Computed values

[r2SCAN+rVV10] RbLa2AuS4 [Cmcm]: formation energy = -1.9 eV/atom
[r²SCAN] cubic ScBi3Ba4O12 [Im-3m, cubic]: volume = 16 Å³/atom